DFT results

rSCAN predicts that SnSiGe2 [Pmm2] (remark: doubtful: it includes the strain energy of another functional's geometry) has an energy of mixing from SnGe and SiGe in the Pmma structure of 46.47 meV/atom.